First-principles data

1. LuPO4 [I4_1/amd, No. 141], at the lattice parameters of LuSbO4: PBEsol median energy of the optical transitions 9.273 eV
2. GeSb [R3m, No. 160], at the lattice parameters of SiSb: rVV10 elastic constant C33 42.46 GPa, elastic constant C44 12.57 GPa, Poisson's ratio (Hill average) 0.286